Simulation summary

Compound & System & Functional & Remark & Result \\
\hline
a-GaZnO (Ga:Zn = 1:2) & O atom (bonded to 3 Ga; 3.18 Å from the defect) at an O vacancy holding one H (charge +1; as H on metal; the missing O was bonded to 2 Ga and 1 Zn; nearest metals Ga at 1.7 Å, Zn at 2.9 Å, Ga at 3.0 Å, Zn at 3.4 Å and Zn at 3.4 Å) & LAK on r²SCAN geometries & such values missed their lab check; a learned potential made the glass & C_Q(¹⁷O) 4.06 MHz \\
amorphous In-Zn oxide (In:Zn = 1:1) & In atom (neighbours O at 2.07, 2.11, 2.16, 2.16 and 2.25 Å; nearest metal Zn at 2.91 Å; 5.29 Å from the defect) at an O vacancy (charge +1; the missing O was bonded to 2 In and 3 Zn; nearest metals Zn at 1.9 Å, In at 2.2 Å, Zn at 2.4 Å, Zn at 2.6 Å and In at 2.6 Å) & LAK on r²SCAN geometries & not checked against measurements; a learned potential made the glass; it may ionize in a larger cell; the isotropic part lacks core polarization; this form is never the stable one in HSE06 & a$_{iso}$(¹¹⁵In) 85.0 MHz; weakest principal hyperfine coupling to the indium-115 nucleus 81.0 MHz; ¹¹⁵In HFCC (intermediate-magnitude principal component) 82.0 MHz; principal ¹¹⁵In hyperfine coupling constant of greatest magnitude 91.0 MHz \\
adsorbate-free cubic-phase TaN(100) with structural distortion & O atom (bonded to 2 H, and to Ta of the surface) of intact adsorbed H2O, adsorbed at a surface density of 0.65 × 10¹⁴ per cm² & r²SCAN+rVV10 & the thin slab distorts; the surface is metastable, as it has a lower form; at best metastable, as a reacted form is lower & minimum bond distance r$_{min}$(O–H) 0.97 Å; d$_{max}$(O–H) 0.98 Å; adsorbate–surface O–Ta bond length 2.26 Å; vertical offset Δz from the highest non-H atom of the pre-adsorption surface 1.6 Å \\
zinc blende GaN with Zn on 8.33% of the cation sites and O on 8.33% of the anion sites & stress-free, one quasi-random Ga44Zn4N44O4 cell & LDA & not checked against measurements & lattice parameter a 4.462 Å \\
AlN, layered hexagonal, buckling suppressed by constraint, Yb dopant on 25% of cation sites & fully relaxed, single Al$_{36}$Yb$_{12}$N$_{48}$ SQS & r²SCAN+rVV10 & - & effective coordination number of Al 4.3; mean bond distance of Al to its bonded neighbours 1.966 Å; effective coordination number of Yb 4.8; mean bond distance of Yb to its bonded neighbours 2.199 Å; effective coordination number of N 4.1; mean bond distance of N to its bonded neighbours 2.004 Å \\
SiCl3N(CH3)2 adsorbed on Ni/Si-terminated NiSi(111) & - & rev-vdW-DF2 & - & adsorption zero-point energy difference, adsorbed minus free state 0.04 eV; net Bader charge of the adsorbate 0.00 e; ΔΦ upon adsorption (1 adsorbate per 1.16 nm²) -0.90 eV; wavenumber of the stiffest harmonic adsorbate mode 3039 cm^-1 \\
organosilica glass (SiCOH) with Si:CH3 = 3:2 (model composition Si$_{27}$C$_{18}$O$_{45}$H$_{54}$) & reaction Si-CH3 + H2O → Si-OH + CH4 of one molecule with one Si-CH3 bond, for one 1.83 Å Si–C bond selected for low transition-state energy, attacked Si coordinated by 3 O and 1 C, leaving C by 3 H and 1 Si, at 111°, 111° and 111° to the breaking bond & r²SCAN+rVV10 & this method missed its lab check on reaction energies; the glass is a bond-switching model & E(reacted glass) + E(gas-phase by-product) − E(pristine glass) − E(gas-phase reactant) -1.16 eV \\
rocksalt (RS) Al$_{0.67}$Sc$_{0.33}$N supercell with 18.8 substitutional Be atoms per 100 cation sites and 6.25 compensating vacancies per 100 N sites & fully relaxed, single Al$_{23}$Sc$_{16}$Be$_{9}$N$_{45}$ SQS & PBEsol & the same calculation in HSE06 missed its lab check & theoretical VBM–CBM gap (counting any defect levels) 1.4 eV \\
amorphous phase of In-Ga-Zn-O with 1:3:2 cation stoichiometry & Ga atom (bonded to 6 O; to 4 O without the defect; 3.80 Å from the defect) at interstitial H (charge -1; as H on metal; nearest metals In at 1.7 Å, Zn at 1.9 Å, Ga at 2.3 Å, Ga at 2.9 Å and In at 3.3 Å) & HSE06 on r²SCAN geometries & such values missed their lab check; a learned potential made the glass; usually not the lowest form at this charge & ⁷¹Ga quadrupolar coupling constant C_Q 26.7 MHz \\
gaseous TaCl3 & - & ωB97M-V//PBE0-D3(BJ) & spin-contaminated; a ground state's spin is unsure & E(S = 1) − E(S = 0) 8.2 kJ mol⁻¹ \\
gas-phase reaction Al(CH3)3 + HOSiH2OSiH2OH → Al(OSiH2OSiH2OH)(CH3)2 + CH4 & second reactant: a molecular model of a pair of neighbouring silanols; surface modeled: silica & transition-state theory with Eckart tunneling on ωB97M-V//ωB97X-D3(BJ) & not checked against measurements; a proton relay through the neighboring OH wasn't searched, and can be far lower; overstated, as the saddle lies below the reactants & decadic logarithm of the reaction rate constant in cm³ per molecule per second at 100 °C in the high-pressure limit -12.6; decadic logarithm of the reaction rate constant in cm³ per molecule per second at 200 °C in the high-pressure limit -13.2; decadic logarithm of the reaction rate constant in cm³ per molecule per second at 300 °C in the high-pressure limit -13.6; decadic logarithm of the reaction rate constant in cm³ per molecule per second at 400 °C in the high-pressure limit -13.9 \\
amorphous InGaZnO4 of low density (5.53 g/cm³) & - & DD-PBE0 & a learned potential made the glass; larger cells give narrower gaps & theoretical gap measured between the tail states 3.63 eV \\